First-principles data

With HSE06 ΔSCF on r2SCAN+rVV10 geometries, we obtain for a Si atom (in a molecule with no bond to the surface; bonded to O and 3 C) of intact adsorbed SiMe3(OMe) on hydroxylated (0001) surface of α-Al2O3 with a bridging OH density of 15.3 nm⁻² (surface coverage 0.73 nm⁻²) (remark: not checked against measurements) a core-level Si 2p3/2 binding-energy shift (relative to Si bonded to O and 3 C in gaseous SiMe3(OMe)) of -0.55 eV.

With PBEsol ΔSCF on r2SCAN+rVV10 geometries, we obtain for a Si atom (bonded to N and 3 C; Si-N 1.75 Å, Si-C 1.86 to 1.88 Å) of intact adsorbed SiMe3(NHSiMe3) on bare (001) surface of monoclinic HfO2 (surface coverage 0.95 nm⁻²) (remark: not checked against measurements; the surface is metastable, as it has a lower form; at best metastable, as a reacted form is lower; a bond of the surface opens) a core-level Si 2p3/2 binding-energy shift (relative to Si bonded to N and 3 C in gaseous SiMe3(NHSiMe3)) of -0.10 eV.

With HSE06 ΔSCF on r2SCAN+rVV10 geometries, we obtain for a Si atom (in Cl4Si2; bonded to 2 Cl and Si, and to O of the surface; Si-Cl 2.04 Å, Si-Si 2.36 Å, Si-surface O 1.60 Å) of reacted Si2Cl6 (split into Cl4Si2 (on O) and 2 × Cl (on Ga)) on bare (010)-oriented β-Ga2O3 surface (surface coverage 0.73 nm⁻²) (remark: not checked against measurements; the surface is metastable, as it has a lower form; other products may be lower) a core-level Si 2p3/2 binding-energy shift (relative to Si bonded to 3 Cl and Si in gaseous Si2Cl6) of -1.74 eV.

Calculations on a Si atom (bonded to 2 H and I, and to O of the surface) of intact adsorbed SiH2I2 on bare (-111) surface of monoclinic ZrO2 (surface coverage 0.75 nm⁻²) with r2SCAN ΔSCF on r2SCAN+rVV10 geometries (remark: not checked against measurements; partly dissociated, with a bond stretched by over 18%; at best metastable, as a reacted form is lower) yield a core-level Si 2p3/2 binding-energy shift (relative to Si bonded to 2 H and 2 I in gaseous SiH2I2) of -1.29 eV, an initial-state part of the Si 2p3/2 shift (relative to Si bonded to 2 H and 2 I in gaseous SiH2I2) of -0.33 eV and a final-state (screening) part of the Si 2p3/2 shift (relative to Si bonded to 2 H and 2 I in gaseous SiH2I2) of -0.96 eV.

With PBEsol ΔSCF on r2SCAN+rVV10 geometries, we obtain for a Si atom (in C4H13N2Si; bonded to H and 2 N, and to N of the surface) of reacted SiH(NMe2)3 (split into C4H13N2Si (on Ga and N) and C2H6N (on Ga)) on bare (10-10) face of GaN (surface coverage 1.01 nm⁻²) (remark: not checked against measurements; other products may be lower) a core-level Si 2p3/2 binding-energy shift (relative to Si bonded to H and 3 N in gaseous SiH(NMe2)3) of 0.31 eV.

With r2SCAN ΔSCF on r2SCAN+rVV10 geometries, we obtain for a Si atom (in Cl3Si; bonded to 3 Cl, and to Ge of the surface) of reacted SiCl4 (split into Cl3Si (on Ge) and Cl (on Si)) on bare Si0.5Ge0.5(100), with buckled dimers (p(2×2)) (coverage 0.82 per nm²) (remark: not checked against measurements; one random arrangement of the alloy; other products may be lower) a core-level Si 2p3/2 binding-energy shift (relative to Si bonded to 4 Cl in gaseous SiCl4) of -2.91 eV, an initial-state part of the Si 2p3/2 shift (relative to Si bonded to 4 Cl in gaseous SiCl4) of -0.77 eV and a final-state (screening) part of the Si 2p3/2 shift (relative to Si bonded to 4 Cl in gaseous SiCl4) of -2.14 eV.

Calculations on a Si atom (in H3NSi3; bonded to H and N, and to 2 Ta of the surface) of reacted trisilylamine (split into H3NSi3 (on Ta) and 6 × H (on Ta)) on bare Ta(110) (coverage 0.81 per nm²) with RPBE ΔSCF on r2SCAN+rVV10 geometries (remark: not checked against measurements; other products may be lower) yield a core-level Si 2p3/2 binding-energy shift (relative to Si bonded to 3 H and N in gaseous SiH3(NSi2H6), after adding the adsorbate-free surface's work function) of -2.92 eV.

Calculations on a Si atom (bonded to 2 H and 2 N, and to N of the surface) of intact adsorbed SiH2(NHtBu)2 on bare cubic TaN(100), distorted (coverage 0.65 per nm²) with RPBE ΔSCF on r2SCAN+rVV10 geometries (remark: not checked against measurements; the thin slab distorts; the surface is metastable, as it has a lower form; the slab is probably too thin, so it may be 0.4 eV off) yield a core-level Si 2p3/2 binding-energy shift (relative to Si bonded to 2 H and 2 N in gaseous SiH2(NHtBu)2, after adding the adsorbate-free surface's work function) of -0.71 eV.

With r2SCAN ΔSCF on r2SCAN+rVV10 geometries, we obtain for a Si atom (in BrH2Si; bonded to 2 H and Br, and to 3 Cu of the surface) of reacted SiH2Br2 (split into BrH2Si (on Cu) and Br (on Cu)) on bare Cu(111) slab (surface coverage 1.14 nm⁻²) (remark: not checked against measurements; other products may be lower) a core-level Si 2p3/2 binding-energy shift (relative to Si bonded to 2 H and 2 Br in gaseous SiH2Br2, after adding the adsorbate-free surface's work function) of -3.44 eV, an initial-state part of the Si 2p3/2 shift (relative to Si bonded to 2 H and 2 Br in gaseous SiH2Br2, after adding the adsorbate-free surface's work function) of -0.38 eV and a final-state (screening) part of the Si 2p3/2 shift (relative to Si bonded to 2 H and 2 Br in gaseous SiH2Br2, after adding the adsorbate-free surface's work function) of -3.06 eV.

With PBEsol ΔSCF on r2SCAN+rVV10 geometries, we obtain for a Si atom (bonded to 3 Cl and Si) of intact adsorbed Si2Cl6 on β-Si3N4(0001) (6.0 OH/nm², 6.0 NH/nm²) (surface coverage 0.67 nm⁻²) (remark: not checked against measurements; the surface is metastable, as it has a lower form; partly dissociated, with a bond stretched by over 18%; a bond of the surface opens) a core-level Si 2p3/2 binding-energy shift (relative to Si bonded to 3 Cl and Si in gaseous Si2Cl6) of -1.08 eV.

With PBEsol ΔSCF on r2SCAN+rVV10 geometries, we obtain for a Si atom (bonded to 3 H and N, and to N of the surface) of intact adsorbed SiH3(NMe2) on bare (100) face of TiN (surface coverage 0.86 nm⁻²) (remark: not checked against measurements) a core-level Si 2p3/2 binding-energy shift (relative to Si bonded to 3 H and N in gaseous SiH3(NMe2), after adding the adsorbate-free surface's work function) of -2.30 eV.